First-principles data

We ran r2SCAN+rVV10//rev-vdW-DF2 on COOH on the Al-terminated (110) surface of D0₂₃ ZrAl3 (remark: the same calculation in rev-vdW-DF2 missed its lab check) and found that its energy of formation from H2O(g), CH4(g) and H2(g) is 1.01 eV.

When HCO adsorbed on Rh(111) precovered with 3.0 PF3 per nm² (1.01 nm² cell) is calculated with r2SCAN+rVV10//rev-vdW-DF2 (remark: the same calculation in rev-vdW-DF2 missed its lab check on clean surfaces; the slab's lower magnetic state isn't used), the energy of formation from CH4(g), H2O(g) and H2(g) is 1.26 eV.

When a Si vacancy near the interface of Si3N4 on Si(001) (3.8 Å into the Si from interface 1, at a site bonded to 4 Si, Fermi level at the VBM of Si, against Si) is calculated with DFT-HSE06 (remark: one site in one model; not checked against measurements), the defect formation energy in charge state +1 is 2.94 eV.

When COH(ads) on RuAl(110) with Al/Ru termination is calculated with r2SCAN+rVV10//rev-vdW-DF2 (remark: the same calculation in rev-vdW-DF2 missed its lab check; the slab's lower magnetic state isn't used), the energy of formation from CH4(g), H2O(g) and H2(g) is 0.96 eV.

When the SiH3SiHSiH3 adsorbate on a tetragonal WSi2(112) slab with Si termination and a pre-existing W adlayer of 18.5 atoms nm⁻² (1.24 nm² cell) is calculated with rev-vdW-DF2 (remark: this method missed its lab check on clean surfaces; an adsorbate has partly split; an adsorbed state may be short-lived; the layer is metastable), the E_form using SiH4 gas and H2 gas as references is -5.49 eV and the shift in adsorption energy vs. the clean surface (positive if weaker) is -4.36 eV.

When Al(CH3)Cl* on Al/Cu-terminated η2-CuAl(001), Miller indices in the b < c < a setting is calculated with r2SCAN+rVV10//rev-vdW-DF2 (remark: the same calculation in rev-vdW-DF2 missed its lab check), the ΔE_form (ref. Al(s), CH4(g), HCl(g), H2(g)) is -1.55 eV.

When interstitial F in amorphous Ga2O3 (at a site where it rests at charge -1 as a fluoride ion, with F bonded to Ga at 1.86 Å, Ga at 1.99 Å, Fermi level at the conduction band minimum, against ½F2) is calculated with HISS (remark: a learned potential made the glass; not checked against measurements; one site in one model), the formation energy in charge state -1 is -4.66 eV.

When NH2(ads) on NH-precovered Mo(321) with a NH areal density of 14.4 × 10^14 cm⁻² (1.11 nm² cell) is calculated with optB88-vdW//rev-vdW-DF2 (remark: the same calculation in rev-vdW-DF2 missed its lab check on clean surfaces; the search may have missed a lower arrangement of the layer), the E_form using NH3 gas and H2 gas as references is -1.34 eV and the shift in adsorption energy vs. the clean surface (positive if weaker) is 0.41 eV.

We ran DFT-HSE06 on the Al_Ga centre near the interface of Al2O3-capped GaN(0001) (0.8 Å into the GaN from interface 1, the Ga face, (0001), of GaN against Al2O3, at a site bonded to 3 N + 1 O, Fermi level at the VBM of GaN, against fcc Al and α-Ga) (remark: one site in one model; a hybrid's energy for a metal is a doubtful reference; not checked against measurements) and found that its defect formation energy in charge state 0 is -1.97 eV.

We ran DFT-r2SCAN on O vacancy near the amorphous La2O3/amorphous SiO2 interface (6.1 Å into the amorphous La2O3 from interface 1, at a site bonded to 4 La, Fermi level at the VBM of amorphous La2O3, against O2 molecules) (remark: one site in one model; includes a wider rearrangement of the stack; not checked against measurements) and found that its defect formation energy in charge state -1 is 9.34 eV.

We ran DFT-HSE06 on N replacing O near the interface of an amorphous HfO2 layer on amorphous InGaZn4O7 (6.5 Å into the amorphous InGaZn4O7 from interface 2, at a site bonded to 1 Ga + 1 In + 2 Zn, Fermi level at the VBM of amorphous InGaZn4O7, against N2 molecules and O2 molecules) (remark: one site in one model; includes a wider rearrangement of the stack; not converged with the cell's size; not checked against measurements) and found that its defect formation energy in charge state +2 is 1.06 eV and its defect formation energy in charge state +1 is 3.14 eV.

We ran DFT-r2SCAN on the C interstitial near the SiO2/4H-SiC(11-20) interface (0.7 Å into the 4H-SiC from interface 2, bonded to 1 C + 3 Si at charge +2, bonded to 1 C + 3 Si at charge -2, Fermi level at the VBM of 4H-SiC, against graphite) (remark: one site in one model; not converged with the cell's size; its depth differs with its charge; not checked against measurements) and found that its defect formation energy in charge state +2 is 0.62 eV.

When interstitial hydrogen near the interface between amorphous SiO2 and monolayer MoS2 (0.4 Å into the monolayer MoS2 from interface 1, bonded to 1 O at charge +1, bonded to 1 S at charge -1, Fermi level at the VBM of monolayer MoS2, against H2 molecules) is calculated with r2SCAN+rVV10 (remark: one site in one model; not checked against measurements), the defect formation energy in charge state 0 is 1.51 eV and the defect formation energy in charge state -1 is 3.12 eV.

We ran rev-vdW-DF2 on SiH2CH3 adsorbed on the C6H6-precovered, Si-terminated C54-TiSi2(111) surface (1.7 C6H6/nm²) (1.82 nm² cell) (remark: this method missed its lab check on clean surfaces) and found that its energy of formation from CH4(g), SiH4(g) and H2(g) is -0.32 eV.

When Rh(CH2CHCH2)(CO) on Al/Rh-terminated RhAl(110) with 4.9 preadsorbed AlCl per nm² (1.01 nm² cell) is calculated with optB88-vdW//rev-vdW-DF2 (remark: the same calculation in rev-vdW-DF2 missed its lab check on clean surfaces; an adsorbed state may be short-lived), the ΔE_form (ref. Rh(s), CH4(g), H2O(g), H2(g)) is 2.96 eV and the shift in adsorption energy vs. the clean surface (positive if weaker) is -0.35 eV.

We ran DFT-HSE06 on an Al vacancy near the interface of pseudomorphic Al0.5Ga0.5N on GaN(0001) (4.1 Å into the Al0.5Ga0.5N from interface 1, the Ga face, (0001), of GaN against Al0.5Ga0.5N, at a site bonded to 4 N, Fermi level at the VBM of GaN, against fcc Al) (remark: one site in one model; the defect moves or rebonds away from this site; not converged with the cell's size; a hybrid's energy for a metal is a doubtful reference; not checked against measurements) and found that its defect formation energy in charge state +4 is 7.02 eV and its defect formation energy in charge state +3 is 7.08 eV.

When CH3CHC on the Al/Cu-terminated (101) facet of the θ phase of CuAl2 is calculated with optB88-vdW//rev-vdW-DF2 (remark: the same calculation in rev-vdW-DF2 missed its lab check), the E_form using CH4 gas and H2 gas as references is 3.11 eV.

When interstitial F in amorphous In-Ga-Zn-O with an In:Ga:Zn atomic ratio of 3:1:1 (at a site where it rests at charge -1 as a fluoride ion, with F bonded to In at 2.24 Å, In at 2.35 Å, In at 2.47 Å, Fermi level at the conduction band minimum, against ½F2) is calculated with HISS (remark: a learned potential made the glass; not checked against measurements; one site in one model), the formation energy in charge state -1 is -3.71 eV.

When interstitial H near the interfaces of HfO2 on an interfacial SiO2 layer on Si(110) (3.4 Å into the Si from interface 1, the upper (110) face of Si against SiO2, bonded to 2 Si at charge +1, bonded to 1 Si at charge -1, Fermi level at the VBM of Si, against H2 molecules) is calculated with DFT-HSE06 (remark: one site in one model; its depth differs with its charge; not checked against measurements), the defect formation energy in charge state -1 is 2.47 eV.

We ran r2SCAN+rVV10 on interstitial oxygen near the interface between amorphous HfO2 and monolayer WS2 (0.3 Å into the monolayer WS2 from interface 1, bonded to 3 Hf at charge +1, bonded to 3 Hf at charge -2, Fermi level at the VBM of monolayer WS2, against O2 molecules) (remark: one site in one model; its depth differs with its charge; not checked against measurements) and found that its defect formation energy in charge state -1 is 1.13 eV and its defect formation energy in charge state -2 is 1.15 eV.

We ran HISS on interstitial In near the interface of amorphous SiO2 on amorphous InGaZnO4 (model 2) (3.7 Å into the amorphous SiO2 from interface 2, bonded to 4 O at charge +3, bonded to 1 O at charge +1, Fermi level at the VBM of amorphous InGaZnO4, against tetragonal In) (remark: one site in one model; a hybrid's energy for a metal is a doubtful reference; not checked against measurements) and found that its defect formation energy in charge state +1 is -3.51 eV.